Computed values

## Co₂Cu₃NiAl₆ [Pm]
vdW-DF-C09 results
remark: doubtful: it includes the strain energy of another functional's geometry
E_mix (ref. Co₅NiAl₆ and Cu₅NiAl₆, both P2/m): -27.34 meV atom⁻¹